First-principles data

crystal	space group	system	method	remark	result
β-Si3N4	P63/m	Mn on Si's site, charge 0, spin 3/2, about Cs symmetry, nucleus: Si with 4 N at 1.69 to 1.74 Å, 2.97 Å from the atom with the most spin, mean of 2 alike	r²SCAN on HSE06 geometries	-	∫(ρ↑ − ρ↓) dV over the atom's Voronoi cell 0.019 electrons
free-standing wurtzite (P6_3mc) GaN(11-20) slab with 10 cation layers	-	H$_2$O coverage of 1 per 29 Å² on each side	r²SCAN+rVV10	not checked against measurements	interlayer relaxation between cation layers 1 and 2 relative to the bulk (numbered from the surface, averaged over both faces) -6.2 %; interlayer relaxation between cation layers 2 and 3 relative to the bulk (numbered from the surface, averaged over both faces) 1.8 %; interlayer relaxation between cation layers 3 and 4 relative to the bulk (numbered from the surface, averaged over both faces) -0.8 %; interlayer relaxation between cation layers 4 and 5 relative to the bulk (numbered from the surface, averaged over both faces) 0.2 %; interlayer relaxation between cation layers 5 and 6 relative to the bulk (numbered from the surface, averaged over both faces) -0.2 %
CH$_3$C(CH$_3$)NH adsorbate on Mo(321)	-	-	RPBE//rev-vdW-DF2	the same calculation in rev-vdW-DF2 missed its lab check	E$_{ad}$ (negative = bound) -1.42 eV; reaction energy to form it from the gases CH$_4$, NH$_3$ and H$_2$ 2.06 eV
InGaZnO$_4$ (amorphous)	-	O atom (bonded to 1 In, 1 Ga and 1 Zn; 3.41 Å from the defect) at an O vacancy (charge 0; the missing O was bonded to 1 In, 2 Ga and 1 Zn; nearest metals In at 1.6 Å, Zn at 2.0 Å, Ga at 2.3 Å, Ga at 2.5 Å and Ga at 2.8 Å)	r²SCAN	such values missed their lab check; a learned potential made the glass	C_Q(¹⁷O) 5.19 MHz; quadrupole asymmetry parameter η 0.31
B-Ta$_2$O$_5$	C2/c	Mn dopant on a Ta site (MnTa)	HSE06	less sure for a partly filled d or f shell; the host's gap is unsure; this method missed its lab check	(3-/2-) triple acceptor level above the valence band 3.19 eV; (3-/2-) triple acceptor level below the conduction band 1.57 eV
gaseous Si(nPr)F3	-	name: trifluoro(propyl)silane	ωB97M-V//ωB97X-D3(BJ)	not checked against measurements; the ion is at best metastable	anion VDE 1.53 eV
trimethylsilylated α-cristobalite SiO$_2$(101) with 2.4 OSiMe3 and 2.4 OH per nm²	-	etch step (*O)Si(CH3)3 + H2O(g) → *OH + Si(CH3)3(OH)(g) (H2O breaking the last Si-O back bond), 1.63 nm² slab cell	rev-vdW-DF2//r²SCAN+rVV10	not checked against measurements	adsorption energy E$_{ads}$ prior to reaction, with negative values for exothermic adsorption -0.77 eV; net reaction energy including product desorption, relative to the separated reactants 0.00 eV; energy of the adsorbed products relative to the separated reactants, before desorption -0.82 eV; reaction energy of the product desorption step 0.83 eV
wurtzite AlN with B on 16.7% of the cation sites and Gd on 16.7% of the cation sites	-	stress-free, one quasi-random Al32B8Gd8N48 cell	r²SCAN	the same calculation in r2SCAN+rVV10 missed its lab check	kt² 6.3 %
iPrOH adsorbed on Si0.5Ge0.5(100)-(2×1), with one Cl on each dimer atom	-	coverage 0.82 per nm², intact	ωB97M-V//r²SCAN+rVV10	not checked against measurements; one random arrangement of the alloy	energy of adsorption, negative when adsorption is favorable -0.38 eV
adsorbed COS on unpassivated Si(100) with a p(2×2) buckled-dimer reconstruction	-	intact molecule, surface coverage 0.85 nm^-2	RPBE-D3//r²SCAN+rVV10	the same calculation in r2SCAN+rVV10 missed its lab check; partly dissociated, with a bond stretched by over 18%	energy of adsorption, negative when adsorption is favorable -1.49 eV
4H-SiC	-	Cd dopant on a Si site (CdSi), at the h site of Si, total magnetic moment 2 μ_B for q = 0 and 1 μ_B for q = -1	DD-r²SCAN	such barriers missed their lab check, and real ones can be far lower	Marcus-theory energy barrier to hole capture, initial charge -1 0.47 eV
clean Si-Co-Si trilayer-terminated CoSi$_2$(111)	-	C atom (bonded to 2 H, C and S) of intact adsorbed BuSH, adsorbed at a surface density of 0.91 × 10¹⁴ per cm²	PBEsol ΔSCF on r²SCAN+rVV10 geometries	its lab check passed, but had no case like this	C 1s binding energy (referenced to the Fermi level, calibrated to one measured line) 284.77 eV
one additional C atom incorporated in an amorphous Ta$_{36}$Si$_{14}$N$_{50}$ matrix	-	in one cell, at the highest saddle of the easiest endless path, with nearby atoms N 1.37, Ta 2.05, Ta 2.15, Ta 2.43 Å away, without zero-point energy	PBEsol on rescaled r²SCAN geometries	not checked against measurements; for H in metallic glasses such barriers are mostly above the measured ones; a learned potential made the glass	activation energy of permeation (per atom, from diamond) 3.34 eV; energy barrier to diffusion E$_{diff}$ 2.83 eV
CCl$_2$Br + F channel of gas-phase CFCl$_2$Br dissociation	-	-	B2GP-PLYP-D3(BJ)//ωB97X-D3(BJ)	not checked against measurements	ΔE$_{diss}$(0 K) 4.36 eV
zinc-blende AlP	F-43m	interstitial Na	HSE06	a lower state may be missing; this method missed its lab check	upper limit of the stable charge-state range 1 e; lowest value of q among the stable charge states 0.00 e
MoO$_2$Cl(AsH$_3$) + Cl⁻ channel of DEA to gaseous MoO$_2$Cl$_2$(AsH$_3$)	-	-	B2GP-PLYP-D3(BJ)//ωB97X-D3(BJ)	not checked against measurements	thermochemical onset at 0 K 0.08 eV
reaction PtCl2(CO)2* + Si* → PtCl(CO)2* + SiCl* on Si-terminated PtSi(011) (axes b < a < c)	-	-	rev-vdW-DF2	this method missed its lab check; a pose with a barely broken bond is lower; the saddle has no imaginary mode on a rigid slab	activation energy relative to the separately adsorbed reactants 0.03 eV
α-Al$_2$O$_3$	R-3c	Se dopant on an O site (SeO)	r²SCAN	this charge state isn't settled	local magnetic moment on the Se atom in charge state +5, within its PAW sphere 0.43 μ_B; local magnetic moment on the Se atom in charge state +1, within its PAW sphere 0.45 μ_B
reaction [Zn(C$_3$H$_4$N$_2$)(H$_2$O)$_5$]²⁺ ⇌ [Zn(C$_3$H$_4$N$_2$)(OH)(H$_2$O)$_3$]⁺ + H$_2$O + H⁺ in aqueous solution	-	ligand, in any protonation state: pyrazole	r²SCAN-D4/SMD//B3LYP-D4 with no outer waters and a literature proton hydration energy	the same calculation in ωB97M-V/SMD missed its lab check; the method's mean absolute error on like measurements is 4.0 log units	pKa value at 25 °C 8.4
Ge-Si oxidation reaction of GeH(SiH$_3$)F-SiH$_3$ (a molecular model of SiGe) with aqueous peroxyacetic acid	-	3 more waters included explicitly, 1 mol dm⁻³ etchant, oxidation proceeds stepwise	PBE0-D3(BJ)/SMD//B3LYP-D4	this method missed its lab check	Gibbs free energy of association of the separated reactants into the reactant complex at 25 °C 22.5 kJ/mol; Gibbs free energy of the first transition state (Si-O bond formation and 3 H transfers) relative to the separated reactants at 25 °C 67.9 kJ/mol; G$_{rel}$ (intermediate, scissile bond intact, 25 °C, zero at separated reactants) 70.2 kJ/mol; Gibbs energy of the second transition state relative to the separated reactants (Ge-O forms, Ge-Si breaks, O-O breaks and H transfer, 25 °C) 75.5 kJ/mol; G(product complex) − G(separated reactants) at 25 °C -413.0 kJ/mol
reaction AsH(g) + e⁻ → As⁺(g) + H⁻(g) + e⁻	-	-	B2GP-PLYP-D3(BJ)//ωB97X-D3(BJ)	not checked against measurements; an atom's spin-orbit lowering may be too small	thermochemical onset at 0 K 11.85 eV
the reaction C2H5* → C2H4* + H* on Rh(211)	-	-	rev-vdW-DF2	not checked against measurements	reaction energy relative to isolated adsorbed species, without coadsorbate interactions -0.42 eV
Cl⁻ formation from gaseous CuCl$_2$ by electron-induced ion-pair dissociation, leaving CuCl⁺	-	-	ωB97M-V//ωB97X-D3(BJ)	not checked against measurements	thermochemical onset at 0 K 8.99 eV
gas-phase reaction InCpCl2 → InCl2 + Cp	-	-	a collision-limit estimate on r²SCAN-D4//PBE0-D3(BJ)	not checked against measurements	maximum possible log10 k∞ at 200 °C, k∞ in s⁻¹ -2.6; maximum possible log10 k∞ at 300 °C, k∞ in s⁻¹ 1.3; maximum possible log10 k∞ at 400 °C, k∞ in s⁻¹ 4.0
gas-phase dissociative ionization e⁻ + AlBr3(PMe3) → AlBr3⁺ + PMe3 + 2 e⁻	-	-	B2GP-PLYP-D3(BJ)//ωB97X-D3(BJ)	not checked against measurements	thermochemical onset at 0 K 12.10 eV
gas-phase reaction AuMe(PEt3) → AuMe + PEt3	-	-	a collision-limit estimate on CCSD(T)//PBE0-D3(BJ)	not checked against measurements	maximum possible log10 k∞ at 200 °C, k∞ in s⁻¹ -3.6; maximum possible log10 k∞ at 300 °C, k∞ in s⁻¹ 0.2; maximum possible log10 k∞ at 400 °C, k∞ in s⁻¹ 2.8
amorphous Al2O3 on amorphous InGa3Zn2O8	-	O atom (bonded to 1 H at 0.98 Å, 1 Al at 1.84 Å and 1 Ga at 1.88 Å; bonded to the added H; 0.2 Å into the amorphous InGa3Zn2O8 from the interface) at an O vacancy with added 2 H (charge +4; 0.7 Å into the amorphous InGa3Zn2O8 from the interface) in a stack	HSE06 ΔSCF	atoms' shifts narrowly missed their lab check; one small model of the interface; includes a wider rearrangement of the stack; the passivant doesn't stay bonded at the defect	O 1s binding energy shift with respect to the same atom without the defect 2.77 eV
hydroxylated rutile SnO2(110), with 4.7 terminal OH and 4.7 bridging OH per nm², after adsorbing 3.1 HCl per nm²	-	1.29 nm² slab cell	r²SCAN+rVV10	sensitive to the slab's thickness	average Bader charge on added H atoms coordinated to 1 O 0.63 e; average H-O distance for added H with 1 bonded O neighbors 0.982 Å
m-HfO$_2$	-	Ta dopant on a Hf site (TaHf), total spin moment of 0 μB in the +1 charge state and 1 μB in the 0 charge state	HSE06	the host also self-traps holes; such energies were too low in their lab check	classical (Franck-Condon) emission energy for radiative hole capture at charge 0 3.69 eV; vertical photoionisation energy for hole release from charge state +1 5.42 eV
SiBr4 adsorbed on Si-terminated tetragonal MoSi2(112)	-	-	optB88-vdW//rev-vdW-DF2	the same calculation in rev-vdW-DF2 missed its lab check on binding energies	harmonic free energy of adsorption at 10 Pa and 200 °C 0.63 eV; harmonic free energy of adsorption at 10 Pa and 300 °C 0.88 eV; harmonic free energy of adsorption at 10 Pa and 400 °C 1.12 eV
reaction Cu(acac)* + O* → Cu(CH3C(O)CHC(CH2)O)* + OH* on Cu(111)	-	acac: acetylacetonate	r²SCAN+rVV10//rev-vdW-DF2	the same calculation in rev-vdW-DF2 missed its lab check	activation energy relative to the separately adsorbed reactants 0.59 eV
NiSi	Pmmn	r2SCAN-optimized geometry with lattice parameters a < b < c	r²SCAN	-	ballistic conductance per unit area across the (001) plane 0.600 ×10¹⁵ S/m²; ballistic conductance per unit area across the (100) plane 0.513 ×10¹⁵ S/m²; ballistic conductance per unit area across the (010) plane 0.489 ×10¹⁵ S/m²; ballistic conductance per unit area across the (110) plane 0.505 ×10¹⁵ S/m²; ballistic conductance per unit area across the (101) plane 0.575 ×10¹⁵ S/m²; ballistic conductance per unit area across the (011) plane 0.553 ×10¹⁵ S/m²